Simulation summary

Compound, System, Theory, Remark, Isotropic component of the tin-119 hyperfine tensor [MHz], Anisotropic ¹¹⁹Sn hyperfine coupling constant b (A∥ = a + 2b) [MHz]
rutile SnO2, "Fe substitutional on Sn (Fe_{Sn}), charge 0, spin 2, about D2h symmetry, nucleus: Sn with 6 O at 2.05 to 2.11 Å, 3.16 Å from the atom with the most spin, mean of 2 alike", HSE, the isotropic part lacks core polarization, -61.7, -2.62